tetragonal BaS3 [P-42_1m, No. 113] was studied in DFT (r2SCAN), where its rigidity modulus equals 23 GPa and its elastic modulus (E) equals 58 GPa.

Fm-3m TaC(100) on P42/nmc HgI2(001) was studied in r²SCAN+rVV10 with HSE06 band edges (remark: this method failed a lab check: a barrier's change between two metals on one substrate), where its n-type SBH equals 0.155 eV and its p-type SBH equals 1.61 eV.

Within r²SCAN+rVV10 with HSE06 band edges, a rhombohedral NaErS2(0001)/β-Lu2Si2O7(110) junction (remark: 4f levels left out) is found to have a VBO (NaErS2 − Lu2Si2O7) of 2.65 eV and a CBO (NaErS2 − Lu2Si2O7) of -0.937 eV.

P42/mnm MgF2(100) on I4/m Ga2Te5(100) was studied in r²SCAN+rVV10, where its work of separation equals 0.142 J/m^2, its shortest distance across the interface equals 2.97 Å and its interface dipole equals 0.318 eV.